{"compound": "Hf2AuB2", "space_group": "#65", "method": "r²SCAN", "enthalpy of formation [eV per atom]": -0.80}
{"compound": "YAuNiGe2", "space_group": "#119", "method": "WC", "remark": "doubtful: it includes the strain energy of another functional's geometry", "enthalpy of formation [eV per atom]": -0.55}
{"compound": "MgGa2Al2", "space_group": "I4/mmm", "method": "HSE", "enthalpy of formation [eV per atom]": -0.04}
{"compound": "Ga2SnS", "space_group": "I-42d", "method": "r2SCAN+SOC", "enthalpy of formation [eV per atom]": -0.29}